With DFT (r2SCAN), we obtain for Sc₂Mg₂Ag (I4/mmm, No. 139) an Im ε_inter at ħω = 3 eV of 11 and an Im ε_inter at ħω = 5 eV of 5.1.

With DFT (r2SCAN), we obtain for Ti₄CrCo₁₀Ge₅ (R-3m, No. 166) a worst-axis ρ_0λ of 66.9 ×10⁻¹⁶ Ω m² and a degree of transport spin polarisation of 100 %.

With r2SCAN+rVV10, we obtain for Gd(SH)₂Cl (P2₁/m, No. 11) a Gd 5d orbital occupancy per atom of 1.7, a Gd 4f orbital occupancy per atom of 7.1, a normalized first moment of the occupied Gd 4f projected density of states about the VBM of -4.46 eV, a H 1s orbital occupancy per atom of 0.5, a normalized first moment of the occupied H 1s projected density of states about the VBM of -4.90 eV and a S 3p orbital occupancy per atom of 4.6.

With r2SCAN+rVV10 shifted to the HSE06 gap, we obtain for K8I3Br4Cl (R-3m) an E_onset (direct absorption, α = 1/μm) of 5.15 eV, a theoretical absorption onset energy minus bandgap of 0.07 eV, an E_onset (direct absorption, α = 10/μm) of 6.27 eV, a direct absorption coefficient at 589 nm of 0.00 per μm and a limiting efficiency of a 0.5-micrometre-thick solar cell based on the direct absorption spectrum of 0.0 %.